Simulation summary

Compound & Symmetry & System & Theory & Remark & Substitution energy [eV] \\
\hline
Nb3Si2 & P4/mbm & Rh substituting for Si, 1 in 12 & SevenNet-0 (machine-learned potential) & - & 1.02 \\
Ti₅Ge₃ & P6₃/mcm & Cu_Ge, 1-in-12 replacement & PET-OMat-S (machine-learned potential) & - & 2.08 \\
In₂La₆CO & Fm3̄m & Zn_In, 1-in-8 replacement & HSE06 & doubtful & 1.41 \\
Sn₂Si₉C & P3m1 & P_Si (site 6 of 9), 1-in-27 replacement & LDA & doubtful: it includes the strain energy of another functional's geometry & 0.31 \\
NbHf₂S₃Te₃ & P3m1 & Bi_Nb, 1-in-4 replacement & HSE06+D3(BJ) & - & 2.10 \\
Al₃Ti₁₀Sb₃ & P6̄2m & Sn_Sb, 1-in-6 replacement & r2SCAN+SOC & - & 0.59 \\
potassium iodate & R3c & Rb substitutional on K, substitution level 1/6 & r²SCAN & - & -0.05 \\
Pb5S3Se2 & C2/m & Br substituting for S (site 1 of 2), 1 in 9 & r²SCAN & doubtful: it includes the strain energy of another functional's geometry & 0.13 \\
As₂SSe₂ & C2/m & Cd_As (6-fold site), 1-in-12 replacement & rVV10 & - & -0.25 \\
Nb5V & C2/m & Hf substituting for Nb (site 3 of 3), 1 in 20 & MS-PBEl & doubtful: it includes the strain energy of another functional's geometry & 0.30 \\
Co2AlGe & Fm-3m & Ga substituting for Al, 1 in 8 & PBEsol & - & 0.69 \\
InGaAsSb & P2221 & Te substituting for Sb, 1 in 8 & r²SCAN & - & 0.11 \\
BiInAuNi₃ & P3m1 & Hg_In, 1-in-6 replacement & PET-OMAD-S (machine-learned potential) & - & 0.49 \\
Sr5Bi2O2 & P4/mmm & S substituting for O, 1 in 8 & r²SCAN & doubtful & 1.67 \\
IrTa & Pmma & Mn_Ir (site 1 of 2), 1-in-12 replacement & HSE06 & - & 3.25 \\
TiFeP & P-62m & S substituting for P (next to 3 Fe and 6 Ti), 1 in 9 & HSE06 & - & 0.49 \\